First-principles data

* Au1 Pd3 W2 [#25], uniaxial strain ε = +1.6% along [001]: DFT-r2SCAN lowest zone-centre optic mode frequency (negative when imaginary) 71.24 cm-1
* CsKPdC2 [P3m1], on the lattice of RbKPdC2: DFT (LDA) lowest zone-centre optic mode frequency (negative when imaginary) 41.25 cm-1
* Ag2HgSiSeTe3 [Cm]: HSEsol+SOC lowest zone-centre optic mode frequency (negative when imaginary) 22.61 cm-1
* Ni1 Ti2 [#139], under biaxial strain of +2.4% in the (001) plane, other dimensions fixed: HISS lowest zone-centre optic mode frequency (negative when imaginary) 151.0 cm-1
* Ag4 Ga1 In1 Zn2 [#65], uniaxial strain ε = -0.75% along [001]: DFT-PBEsol lowest zone-centre optic mode frequency (negative when imaginary) 29.84 cm-1
* Ba3 La1 [#187]: vdW-DF3-opt1 lowest zone-centre optic mode frequency (negative when imaginary) 22.98 cm-1
* Hg8 S3 Se5 [#160]: Stillinger-Weber (force field) lowest zone-centre optic mode frequency (negative when imaginary) 17.67 cm-1
* TiPtS2Se2 [P-3m1], at 3 GPa: BEEF-vdW lowest zone-centre optic mode frequency (negative when imaginary) 39.88 cm-1
* Cu3 Ru2 [#139]: DFT-HSE06 lowest zone-centre optic mode frequency (negative when imaginary) 80.82 cm-1
* MoRu [P-6m2]: optB88-vdW lowest zone-centre optic mode frequency (negative when imaginary) 129.6 cm-1
* In1 Li1 S2 [#31]: DFT-r2SCAN lowest zone-centre optic mode frequency (negative when imaginary) 61.76 cm-1, directionally averaged lattice thermal conductivity κL at 300 K 5.835 W/mK, mean κ_lat of the monoisotopic crystal at T = 300 K 5.881 W/mK; vs lab value: In1 Li1 S2 (Pna21): thermal conductivity 0.076 W/(cm K)
* Al1 Nb1 Ru2 [#225], uniaxial strain ε = +1% along [111]: DFT-r2SCAN lowest zone-centre optic mode frequency (negative when imaginary) 199.0 cm-1
* S5 Se3 Sn4 [#8]: rVV10 lowest zone-centre optic mode frequency (negative when imaginary) 59.20 cm-1
* Ag1 Ge1 Hg1 Na1 S1 Se3 [#1], +1% (010) biaxial strain: PET-OMat-S (machine-learned potential) lowest zone-centre optic mode frequency (negative when imaginary) 23.04 cm-1
* Br1 I1 O2 Y2 [#99]: rVV10 lowest zone-centre optic mode frequency (negative when imaginary) 61.10 cm-1
* InSbSe3 [Cmc21], -1.5% uniaxial strain along [100]: MACE-MPA-0+D3(BJ) (machine-learned potential) lowest zone-centre optic mode frequency (negative when imaginary) 25.09 cm-1
* Cu2CdGeSe3Te [Cm]: DFT-r2SCAN lowest zone-centre optic mode frequency (negative when imaginary) 46.09 cm-1
* Cl4 Cs2 Yb1 [#139], +1.5% (001) biaxial strain: SevenNet-0+D3(BJ) (machine-learned potential) lowest zone-centre optic mode frequency (negative when imaginary) 29.06 cm-1
* ZnIn2SnAs4 [I-42m]: PET-OMat-S (machine-learned potential) lowest zone-centre optic mode frequency (negative when imaginary) 54.14 cm-1
* Ta4AlW5 [P4/mmm], -1% biaxial strain in the (001) plane: SevenNet-0 (machine-learned potential) lowest zone-centre optic mode frequency (negative when imaginary) 41.16 cm-1
* Fe1 Mn1 [#65]: DFT-r2SCAN (remark: doubtful: it relaxed to a cell whose proportions differ from the given one's by over 8%) lowest zone-centre optic mode frequency (negative when imaginary) 133.9 cm-1
* Mn1 V3 [#65]: HSE03 lowest zone-centre optic mode frequency (negative when imaginary) 153.4 cm-1
* Ag1 Cl1 S1 Sr1 [#129], uniaxial strain ε = -1.2% along [001]: DFT-r2SCAN lowest zone-centre optic mode frequency (negative when imaginary) 38.39 cm-1, average ε∞ 5.097, zero-frequency electronic refractive index (directional average) 2.258
* Br2 Ge1 I1 [#12]: HSE06+D3 lowest zone-centre optic mode frequency (negative when imaginary) 13.25 cm-1
* Hg2 S3 Te2 Zn3 [#160]: Stillinger-Weber (force field) lowest zone-centre optic mode frequency (negative when imaginary) 31.53 cm-1
* Co4 Pd1 [#71]: DFT-r2SCAN lowest zone-centre optic mode frequency (negative when imaginary) 115.3 cm-1
* CsMgTlF4 [I4mm]: DFT-r2SCAN lowest zone-centre optic mode frequency (negative when imaginary) 41.99 cm-1, average ε∞ 2.688, zero-frequency electronic refractive index (directional average) 1.639, extraordinary minus ordinary refractive index -0.053
* C1 Cu1 N1 [#183]: rVV10 lowest zone-centre optic mode frequency (negative when imaginary) 203.9 cm-1
* Ag1 Au1 Cu1 Zn1 [#216]: PET-OMat-S (machine-learned potential) lowest zone-centre optic mode frequency (negative when imaginary) 98.27 cm-1
* Mg2CdZnTe4 [P-4m2], +3% biaxial strain in the (110) plane: DFT-r2SCAN lowest zone-centre optic mode frequency (negative when imaginary) 34.30 cm-1, average ε∞ 6.208, zero-frequency electronic refractive index (directional average) 2.492
* Co1 Ni1 O2 [#166], +2.4% (0001) biaxial strain: DFT-PBEsol lowest zone-centre optic mode frequency (negative when imaginary) 190.2 cm-1
* Mg2 Te5 Zn3 [#44]: DFT-r2SCAN lowest zone-centre optic mode frequency (negative when imaginary) 40.88 cm-1, directionally averaged lattice thermal conductivity κL at 300 K 10.25 W/mK, mean κ_lat of the monoisotopic crystal at T = 300 K 10.59 W/mK